{"formula": "rhombohedral sodium hydrogen fluoride", "sg": "R3̄m", "case": "Li-for-Na substitution, 1 of 8 replaced", "xc": "DFT (PBEsol)", "lattice constant a [Å]": 3.428, "lattice constant c [Å]": 13.68, "mean distance from the doped site to its 6 nearest neighbours [Å]": 2.115, "change in volume per atom [%]": -3.950}
{"formula": "TaWSe₄", "case": "Sb-for-Ta substitution in a sheet, 12.5% Sb-doped", "xc": "DFT (PBE)", "work function [eV]": 5.19}